DFT results

Crystal  System  Method  Remark  r(Ga–F) for the newly formed bond, product [Å]
amorphous InGaZnO4 with 6.9 OH per nm²  etch step *Ga + *OH + HF(g) + NH3(g) → *Ga-F + H2O(g) + NH3(g) (HF turning OH into H2O, with NH3 as the proton's relay, with its F going to Ga), 1.16 nm² cell  r²SCAN+rVV10  one patch of a glass that a learned potential made; the surface is metastable, as it has a lower form  1.75